First-principles data

1. freestanding (111)-oriented film of R3-phase HfO$_2$ (5 cation layers thick), indexed on a 5.1 × 5.1 × 5.1 Å cell, with 4 H2O taken up on each face per 44 Å² cell, faces named by its polarization as cut: r2SCAN+rVV10 (remark: not checked against measurements; the film left that phase as it relaxed, and what it became depends on the search; some molecules are loosely bound and turn easily; sensitive to the arrangement of H) vacuum level at the polarization's positive face minus that at its negative face 1.48 eV
2. a free-standing (011) film of 8 cation layers cut from polar orthorhombic (Pca21) ZrO2, polar axis c, with 4 H2O taken up on each face per 38 Å² cell: PBEsol on r2SCAN+rVV10 geometries (remark: not checked against measurements; some molecules are loosely bound and turn easily; sensitive to the arrangement of H) vacuum level at the polarization's positive face minus that at its negative face -0.68 eV
3. unsupported (101) nanosheet comprising 8 cationic layers of orthorhombic Pca21-Hf$_{0.5}$Zr$_{0.5}$O$_2$, polar axis c, Hf and Zr in alternate planes, with 1 × (O replaced by N on the positive face and H⁺ added on the negative face) per 37 Å² cell: r2SCAN on r2SCAN+rVV10 geometries (remark: not checked against measurements; sensitive to the arrangement of H) vacuum level at the polarization's positive face minus that at its negative face 0.37 eV